crystal; system; theory; remark; distance from the Ru solute to the nearest Si atom [angstrom]; distance from the Ru solute to the nearest Ni atom [angstrom]; atoms-in-molecules (AIM) charge of the Ru solute atom [e]; V_Voronoi of the Ru solute [Å3]
Ru substituting for Ni at the coincidence interface of Si-terminated NiSi2(111) with O-terminated α-quartz SiO2(0001); minimum-energy site, areal solute density 1/0.88 nm⁻², commensurate 7:4 surface cells, θ = 19.1°, ε(SiO2) = 2.4%, 2.4%; r²SCAN; "an idealized interface, with no sites tried inside the SiO2; the partner has distorted"; 2.28; 2.61; -0.91; 13.5